First-principles data

B2 MgAg in Pm-3m, (111) surface, ending in half a plane of Ag over Mg | r2SCAN | tensile surface stress averaged over directions: 0.8 N/m
CaV3Sb4(001) surface in #69, Ca termination above 2 Sb | r2SCAN | outer atoms move out from slab middle (Ca): -0.12 Å
BiSb3Te3 in R-3m, random alloy | r2SCAN+rVV10 | formation energy: -0.11 eV per atom
BaGaAlTe4 in P4/nbm, K on Ba's site | DD-RSH-CAM | transition level above valence band (0/-1): 0.07 eV | transition level below conduction band (0/-1): 1.92 eV